DFT results

formula & case & method & remark & result \\
\hline
O interstitial near the interface between Al$_2$O$_3$ and Ga-terminated GaAs(001) & 6.2 Å into the amorphous Al2O3 from interface 1, the upper cation-terminated (001) face of GaAs against Al2O3, bonded to 1 Al + 1 O at charge 0, bonded to 3 Al at charge -2 & TASK & one site in one model; one charge is only metastable; the defect moves or rebonds away from this site; not converged with the cell's size; its depth differs with its charge; the same calculation in HSE06 missed its lab check & trap energy E$_T$ − E$_V$ for the 0/-2 transition, with respect to the GaAs valence band -0.89 eV \\
•As≡Ga3 dangling bond with an added F, near the interface of HfO$_2$ on GaAs(110) & 1.1 Å into the GaAs from interface 2, the lower (110) face of GaAs against HfO2 & TASK & one site in one model; one charge is only metastable; a lower structure may be missing; the passivant also bonds to other atoms; the passivant doesn't stay bonded at the defect; the defect moves or rebonds away from this site; a nearby site is lower; a lower state of another sort isn't counted; its depth differs with its charge; the same calculation in HSE06 missed its lab check & trap energy E$_T$ − E$_V$ for the 0/-1 transition, with respect to the GaAs valence band -1.98 eV \\